Calculated properties

According to HSE06, SnBe3Ru8Cr4 (Pm-3m) (remark: doubtful: it includes the strain energy of another functional's geometry) has a ΔE_mix vs. Fm-3m CrRu2Sn and Fm-3m CrRu2Be of 45.71 meV atom⁻¹.